{"formula": "CdSn2O5", "sg": "Cmcm", "xc": "SevenNet-l3i5 (machine-learned potential)", "shear modulus (Hill average) [GPa]": 40.59, "Young's modulus (Hill average) [GPa]": 110.3, "Poisson's ratio (Hill average)": 0.359, "longitudinal speed of sound in a polycrystal [km/s]": 5.519, "transverse speed of sound in a polycrystal [km/s]": 2.588, "elastic Debye temperature [K]": 353.9}
{"formula": "Zr4Si3Ge5", "sg": "Cm", "xc": "PET-MAD-S 1.6 (machine-learned potential)", "shear modulus (Hill average) [GPa]": 75.67, "Young's modulus (Hill average) [GPa]": 183.3, "highest zone-centre vibration of the computed cell [cm⁻¹]": 354.3, "energy of mixing from ZrSi2 and ZrGe2 in the Cmcm structure [meV/atom]": 14.90, "Poisson's ratio (Hill average)": 0.211, "longitudinal speed of sound in a polycrystal [km/s]": 5.718}
{"formula": "TaRhAu2", "sg": "P4/mmm", "xc": "PET-OMAD-S (machine-learned potential)", "remark": "doubtful: it relaxed to a cell whose proportions differ from the given one's by over 8%", "shear modulus (Hill average) [GPa]": 31.00, "Young's modulus (Hill average) [GPa]": 88.82, "elastic constant C11 [GPa]": 252.9, "elastic constant C12 [GPa]": 211.8, "elastic constant C13 [GPa]": 205.3, "elastic constant C33 [GPa]": 231.3}
{"formula": "La3GdY4Bi4", "sg": "C2/m", "xc": "SevenNet-0 (machine-learned potential)", "shear modulus (Hill average) [GPa]": 19.27, "Young's modulus (Hill average) [GPa]": 51.77, "highest zone-centre vibration of the computed cell [cm⁻¹]": 123.1, "energy of mixing from LaYBi and GdYBi in the I4/mmm structure [meV/atom]": 5.921, "Poisson's ratio (Hill average)": 0.344, "longitudinal speed of sound in a polycrystal [km/s]": 3.204}